Calculated properties

M06-SX predicts that Hf1 Pt2 S2 Se4 (space group Cm) has a calculated direct band gap of 1.889 eV.